Compound & Symmetry & Functional & Hole effective mass (harmonic mean over directions) [m_e] \\
\hline
BiAlSb₂S₆ & R3m & r²SCAN+D3(BJ)-ATM & 1.254 \\
Al8As5Sb3 & R3m & r²SCAN & 0.304 \\